Computed values

Crystal, System, Method, Remark, Result
Si(111):H (1 H per top Si), "etch step (*Si)SiBr3 + HBr(g) → *SiH + SiBr4(g) (HBr breaking the last Si-Si back bond; once the site has reacted with 2 HBr), periodic slab with a lateral area of 1.15 nm²", r²SCAN+rVV10, "its k-points omit Γ, so the gap may be too wide; may include the relief of strain in an etched pit", "top of the slab's occupied states relative to vacuum at the end of the step, with any evolved gas removed -5.07 eV; lowest unoccupied energy level of the slab relative to vacuum after the reaction step and removal of any gaseous product -3.58 eV"
(0001)-oriented beta-Si₃N₄ with surface concentrations of 6.0 NH₂/nm2 and 6.0 NH/nm2, "reaction N-SiHCl2* + N → N-SiCl2* + NH (hydrogen abstraction by a radical; following N-H* + SiHCl3 → N-SiHCl2* + HCl; the grafted Si is bonded to one NH of the surface), periodic cell with a 1.50 nm² cross section", r²SCAN+rVV10, -, ε_HOMO of the starting slab relative to the vacuum level -4.84 eV; energy of the slab's lowest unoccupied state relative to the vacuum level before reaction -0.80 eV; out-of-plane dipole moment change per cell from the starting surface to the transition state (outward positive) -0.10 e Å